Calculated properties

r²SCAN+rVV10 on rescaled r²SCAN geometries run on NbAl₃ in I4/mmm, one O atom captured by the Nb monovacancy, O next to 4 Al, including the vacancy's formation, O taken from O2 gas, removed Nb referred to the pure element (remark: not checked against measurements) finished: solution energy without ZPE correction = -0.81 eV, E_sol incl. r2SCAN ZPE = -0.80 eV
LAK + Landauer transport run on Al substituting for Ni at the asymmetric 35.4° grain boundary (1 -4 1)/(-11 -4 5) (Σ27) in CsCl-type NiAl, lowest arrangement found, 7.66 antisite atoms per nm² (remark: the same calculation in r2SCAN missed its lab check on pure metals' clean boundaries; includes any change in the boundary's own structure; may depend on the cell's size) finished: additional specific resistance due to the solute = 0.567 fΩ m²
ωB97M-V/C-PCM//B3LYP-D4 run on the aqueous cleavage of the Si-Ge bond of Si(SiH3)2(OH)-GeH3 (a cluster model of SiGe) by water, 3 further explicit waters, in pure water, direct path with no adduct (remark: this method missed its lab check; the change with temperature is unreliable; ωB97M-V's barriers for Ge and SiGe are far above those from measured etch rates) finished: log10 of the pseudo-first-order Eyring rate constant per bond in s⁻¹ at 80 °C in pure water = -0.4, log10 of the pseudo-first-order Eyring rate constant per bond in s⁻¹ at 160 °C in pure water = 0.6
RPBE run on a 5-atom Mo cluster on Co(0001), lowest heaped or upright form finished: shortest intracluster Mo–Mo distance = 2.35 Å, nearest-neighbour distance to surface Co = 2.41 Å, sum of the Bader charges of the cluster atoms = 0.91 e, Σm_Hirshfeld over the cluster atoms (spin only) = 0.0 Bohr magnetons, adhesion energy of the cluster to the support, without cluster relaxation energy (positive = attractive) = 9.78 eV
r²SCAN+rVV10 run on wurtzite AlN containing 8.33 at.% gadolinium relative to total cations, (0001) film at +1% biaxial strain, one quasi-random Al44Gd4N48 cell, lowest unconstrained path found for polarization reversal in 48 formula units (remark: 4f levels left out) finished: transition-state cell volume normalised by the number of cation sites = 22.45 Å³, transition-state c/a ratio = 1.582, computed VBM–CBM gap (at the transition state) = 3.7 eV
r²SCAN run on Ni solute at the Σ5(210)[001] STGB in bcc Mo, substituting for Mo 0.3 Å from the boundary plane, one solute atom per 0.89 nm² (remark: this method missed its lab check) finished: E_seg relative to a substitutional site in bulk Mo (negative if bound) = -1.54 eV
PBEsol on HSE06 geometries run on alpha-quartz SiO₂, vacancy on the O sublattice paired with a H interstitial defect, charge 0, spin 1/2, about C1 symmetry, nucleus: O with 2 Si at 1.61 Å, 2.94 Å from the atom with the most spin (remark: this charge is never the stable one) finished: Fermi contact hyperfine coupling a_iso of ¹⁷O = -60.6 MHz, anisotropic ¹⁷O hyperfine coupling constant b (A∥ = a + 2b) = -7.08 MHz, e²qQ/h for ¹⁷O = -5.26 MHz, local spin population from Voronoi analysis = 0.083 electrons
optB88-vdW//rev-vdW-DF2 run on elementary step CH₃CH(CH₃)O* + * → CH₃C(CH₃)O* + H* on Cu(111) (remark: the same calculation in rev-vdW-DF2 missed its lab check) finished: intrinsic activation energy of the surface step, from the adsorbed reactant = 1.18 eV
LAK on r²SCAN geometries run on InGaZnO₄ (amorphous, quench rate = 3 K/ps), Zn atom (neighbours O at 1.86, 1.92, 2.06 and 2.08 Å; nearest metal Ga at 2.83 Å; 4.13 Å from the defect) at interstitial H (charge 0; as H on metal; nearest metals In at 2.0 Å, Ga at 2.1 Å, Ga at 2.7 Å, Ga at 2.7 Å and In at 2.8 Å) (remark: a learned potential made the glass; the structure isn't a minimum in HSE06; the isotropic part lacks core polarization; this form is never the stable one in HSE06) finished: a_iso(⁶⁷Zn) = -2.0 MHz, principal value of A(⁶⁷Zn) with the smallest magnitude = 0.0 MHz, intermediate-magnitude ⁶⁷Zn A-tensor principal component = -2.2 MHz, ⁶⁷Zn hyperfine principal value (largest in magnitude) = -3.8 MHz
PBE0-D3(BJ) run on gas-phase reaction CH3C(CH2)NC(CH3)NCCH2 → CH3C(NH)NCCH2 + CH2CCH2 (remark: not checked against measurements) finished: enthalpy of reaction at 298 K = 149.6 kJ/mol, ΔrS at 298 K, 1 bar = 164 J/(mol K)
scalar-relativistic r²SCAN run on neutral Mn atom interacting with a neutral Pt atom in vacuum, lowest electronic state found finished: energy spacing of the two most stable electronic configurations identified at an interatomic distance of 0.3 Å = 0.46 eV, energy spacing of the two most stable electronic configurations identified at an interatomic distance of 0.35 Å = 0.60 eV, energy spacing of the two most stable electronic configurations identified at an interatomic distance of 0.4 Å = 0.43 eV, energy spacing of the two most stable electronic configurations identified at an interatomic distance of 0.45 Å = 0.71 eV, energy spacing of the two most stable electronic configurations identified at an interatomic distance of 0.5 Å = 0.78 eV, energy spacing of the two most stable electronic configurations identified at an interatomic distance of 0.6 Å = 0.56 eV
r²SCAN run on 4H-SiC, Ru interstitial defect, in the lowest form on its migration path (remark: a rival form or path lies close; not checked against measurements) finished: lowest eigenvalue of the elastic dipole tensor in charge state 0 (positive for lattice expansion) = 24.6 eV, P_2 (q = 0), elastic dipole tensor eigenvalue with P_1 ≤ P_2 ≤ P_3 (positive for expansion) = 25.5 eV, elastic dipole tensor, max. principal value (q = 0, > 0 for expansion) = 32.2 eV
optB88-vdW//rev-vdW-DF2 run on surface dissociation step N₂(ad) → 2 N(ad) on ruthenium(101̄5) (remark: not checked against measurements) finished: reaction energy with each species adsorbed separately = -1.29 eV
r²SCAN ΔSCF on r²SCAN+rVV10 geometries run on NiSi(010) (clean surface, Pnma indexing, b = shortest axis), O atom (bonded to Mo, and to Si of the surface; one of 2 alike) of intact adsorbed MoO2Cl2, coverage 0.89 per nm² (remark: its lab check passed, but had no case like this; the thin slab distorts; the surface is metastable, as it has a lower form) finished: binding energy of the O 1s photoemission line (zero at the Fermi level, calibrated using one measured line) = 530.01 eV
transition-state theory on optB88-vdW//r²SCAN+rVV10 run on clean W(110), HfCl4 adsorbed on a full inhibitor layer of benzenethiol (bound by PhSH → C6H5* + S* + ½ H2; 2.0 per nm²), 1.48 nm² cell (remark: not checked against measurements; with estimated vibrations) finished: Arrhenius desorption activation energy of the intact molecule at 250 °C = 1.17 eV, log10 k_des (k_des in s⁻¹) for desorption of the intact molecule at 150 °C = 4.3, log10 k_des (k_des in s⁻¹) for desorption of the intact molecule at 250 °C = 7.0, log10 k_des (k_des in s⁻¹) for desorption of the intact molecule at 350 °C = 8.8
a mean-field microkinetic model on optB88-vdW//rev-vdW-DF2 (worse than guessing on published processes) run on MoF₅/SiH₃CH₃ thermal ALD of Mo₃Si (MoF₅ dosed first) on Si-terminated Mo₃Si(110), doses: 10 Pa for 2 s then 100 Pa for 10 s, with 5 s purges (remark: this model missed its lab check; growth from the precursor alone may be false; saturation is unsure, as dense layers rebuild the surface; self-limited growth, with solid C favoured; not yet steady) finished: net growth per cycle of molybdenum at a deposition temperature of 200 °C = 0.17 atoms/nm², net growth per cycle of silicon at a deposition temperature of 200 °C = 0.034 atoms/nm²
GGA-PBEsol run on Sc-substituted perovskite SrTiO₃ (1 Sc_Ti + 1 H_i per 8 f.u.), lowest arrangement found, stress-free, space group P1, pseudocubic axes a ≤ b ≤ c (remark: the same calculation in PBEsol on the r2SCAN+rVV10 structure missed its lab check; its symmetry isn't settled) finished: ε_∞,aa = 5.72, ε^∞_bb = 5.60, cc component of the high-frequency dielectric tensor ε_∞ = 5.63
transition-state theory with Eckart tunneling on PBE0-D3(BJ)//ωB97X-D3(BJ) run on exchange reaction GeCl₄(g) + Al(CH₃)₃(g) → GeCl₃CH₃(g) + Al(CH₃)₂Cl(g) (remark: not checked against measurements) finished: log₁₀[k_∞(100 °C)/(cm³ molec⁻¹ s⁻¹)] = -21.2, log₁₀[k_∞(200 °C)/(cm³ molec⁻¹ s⁻¹)] = -19.9, log₁₀[k_∞(300 °C)/(cm³ molec⁻¹ s⁻¹)] = -19.0, log₁₀[k_∞(400 °C)/(cm³ molec⁻¹ s⁻¹)] = -18.3
r²SCAN+rVV10 run on hydrogenated amorphous silicon carbon nitride (SiCN:H) with 39 at.% H (model composition Si₃₆N₂₂C₂₈H₅₄), reaction Si-N + HF → Si-F + H-N of one molecule with one Si-N bond, at one 1.77 Å bond picked as typical, with the attacked Si bonded to 1 N and 3 C, and the leaving N to 3 Si at angles of 113° and 119° to the bond (remark: this method missed its lab check on reaction energies; the glass is a bond-switching model) finished: reaction energy relative to the gas-phase molecule and the pristine glass (negative = exothermic) = -0.08 eV
PBE0-D3(BJ)//ωB97X-D3(BJ) run on the gas-phase dissociative ionization e⁻ + SnH3Br → SnH3⁺ + Br + 2 e⁻ (remark: not checked against measurements) finished: thermodynamic threshold (T = 0 K) = 11.02 eV
r²SCAN + T-matrix and Boltzmann transport run on 2H-AlN, substitutional Fe on the Al site, neutral, 5 unpaired electrons, 1e20 defects/cm³ (remark: this method missed its lab check; leaves out scattering by the defect's spin or reorientation) finished: mean defect-induced phonon scattering rate at 2 THz = 0.24 ns⁻¹, mean defect-induced phonon scattering rate at 3 THz = 1.6 ns⁻¹, mean defect-induced phonon scattering rate at 4 THz = 8.3 ns⁻¹, mean defect-induced phonon scattering rate at 6 THz = 160 ns⁻¹, mean defect-induced phonon scattering rate at 8 THz = 67 ns⁻¹, mean defect-induced phonon scattering rate at 12 THz = 62 ns⁻¹
ωB97M-V//ωB97X-D3(BJ) run on dissociative electron attachment to gas-phase CrO₂ yielding O⁻ and CrO (remark: not checked against measurements; unsure, as CCSD(T) disagrees; the double hybrid and the other functionals disagree) finished: thermodynamic threshold (T = 0 K) = 3.58 eV
ωB97X-D3(BJ) run on gaseous Al(NEtMe)2, name: bis(ethylmethylamido)aluminium finished: ZPE = 6.064 eV
HSE06 (partly with r²SCAN force constants) + T-matrix and Boltzmann transport run on wurtzite GaN, substitutional Ba on the Ga site, charge -1, no free-carrier scattering, 1e20 defects/cm³ (remark: the same calculation in r2SCAN missed its lab check on dopants that give free carriers; the defect's scattering is probably a little low; from a small supercell, whose images affect the defect strongly) finished: mean defect-induced phonon scattering rate at 1 THz = 0.48 ns⁻¹, mean defect-induced phonon scattering rate at 1.5 THz = 4.6 ns⁻¹, mean defect-induced phonon scattering rate at 2 THz = 77 ns⁻¹, mean defect-induced phonon scattering rate at 3 THz = 90 ns⁻¹, mean defect-induced phonon scattering rate at 4 THz = 71 ns⁻¹, mean defect-induced phonon scattering rate at 6 THz = 63 ns⁻¹